Si(110) with an on-top H monolayer (one per top Si) in which F replaces H at an areal density of 7.2 nm⁻², recoil ejection of SiF from the surface, SiF recoiling as a unit along the outward normal, bound to the surface by 3 Si–Si bonds, its Si initially 1.33 Å below the uppermost atom, 1.25 nm² supercell at 0 K
functional: r²SCAN
⟨d(Si-Si)⟩ to the surface before the kick: 2.35 angstrom
Si-F bond length within the group before the kick: 1.61 angstrom
total Bader charge of the group before recoil: -0.03 e